DFT results

r2SCAN+rVV10 gives the reaction Mo(cht)(CO)3 → C10H7MoO3* + H* (by C-H scission, on the surface's metal atoms; Mo(cht)(CO)3 = tricarbonyl(cycloheptatriene)molybdenum) on distorted bare cubic TaN(100) surface (cell footprint 1.54 nm²) (remark: a structure isn't fully relaxed; the ideal slab's distortion is peculiar to this cell) a C–H separation at the saddle point for the bond that breaks of 1.62 Å, a lower bound on the magnitude of the imaginary vibrational frequency at the transition state of 806 cm^-1 and a ZPE correction to the transition-state energy, relative to the separated reactants of -0.19 eV.

r2SCAN+rVV10 gives the reaction Ru(PhEt)(Et-chd) → C16H21Ru* + H* (by C-H scission; Ru(PhEt)(Et-chd) = (1-ethyl-1,4-cyclohexadiene)(ethylbenzene)ruthenium) on Cu (111), bare (cell footprint 1.48 nm²) a C–H separation at the saddle point for the bond that breaks of 1.77 Å and a lower bound on the magnitude of the imaginary vibrational frequency at the transition state of 710 cm^-1.

r2SCAN+rVV10 predicts that the reaction Mo(PhEt)2 → C16H19Mo* + H* (by C-H scission; Mo(PhEt)2 = bis(ethylbenzene)molybdenum) on Co (0001), bare (cell footprint 1.47 nm²) has a C–H separation at the saddle point for the bond that breaks of 1.64 Å and a lower bound on the magnitude of the imaginary vibrational frequency at the transition state of 469 cm^-1.

r2SCAN+rVV10 predicts that the reaction RuCp2 → C10H9Ru* + H* (by C-H scission, on the surface's metal atoms; RuCp2 = bis(cyclopentadienyl)ruthenium) on (2×1) oxygen-covered Mo(110) surface (½ ML in threefold sites) (cell footprint 1.12 nm²) has a C–H separation at the saddle point for the bond that breaks of 1.52 Å, a lower bound on the magnitude of the imaginary vibrational frequency at the transition state of 1063 cm^-1 and a ZPE correction to the transition-state energy, relative to the separated reactants of -0.15 eV.

r2SCAN+rVV10 predicts that the reaction Ru(tmm)(CO)3 → C7H5O3Ru* + H* (by C-H scission; Ru(tmm)(CO)3 = tricarbonyl(trimethylenemethane)ruthenium) on pristine (100) surface of TiC (cell footprint 1.21 nm²) has a C–H separation at the saddle point for the bond that breaks of 1.78 Å and a lower bound on the magnitude of the imaginary vibrational frequency at the transition state of 155 cm^-1.

r2SCAN+rVV10 predicts that the reaction C2H5* → C2H4 + H* at a full inhibitor layer of iodoethane (bound by EtI → C2H5* + I*; 1.7 per nm²) on pristine (100) surface of TiN (cell footprint 1.78 nm²) has a C–H separation at the saddle point for the bond that breaks of 1.87 Å, a C–Ti separation at the saddle point for the bond that breaks of 2.47 Å, a lower bound on the magnitude of the imaginary vibrational frequency at the transition state of 485 cm^-1 and a zero-point energy correction to the activation energy of -0.14 eV.

r2SCAN+rVV10 predicts that the reaction HfCp(NMe2)3 → C11H22HfN3* + H* (by C-H scission; HfCp(NMe2)3 = (cyclopentadienyl)tris(dimethylamido)hafnium) on pristine (110) surface of NiAl (cell footprint 0.92 nm²) has a C–H separation at the saddle point for the bond that breaks of 1.47 Å, a lower bound on the magnitude of the imaginary vibrational frequency at the transition state of 744 cm^-1 and a ZPE correction to the transition-state energy, relative to the separated reactants of -0.09 eV.

r2SCAN+rVV10 predicts that the reaction Hf(MeCp)2Me(OMe) → C14H19HfO* + H* (by C-H scission; Hf(MeCp)2Me(OMe) = methoxo(methyl)bis(methylcyclopentadienyl)hafnium) on Ru (0001), bare (cell footprint 1.01 nm²) (remark: crowded by its periodic images; other bonds change too) has a C–H separation at the saddle point for the bond that breaks of 1.51 Å, a lower bound on the magnitude of the imaginary vibrational frequency at the transition state of 833 cm^-1 and a ZPE correction to the transition-state energy, relative to the separated reactants of -0.21 eV.